First-principles data

Rh2MnGa (space group P4/mmm)
functional: WC
remark: doubtful
Fermi-surface average of vF: 2.903 10⁵ m/s

Cr3Ti2Zr2N7 (space group R3m)
functional: DFT (PBEsol)
net spin moment: 0.5 μB/atom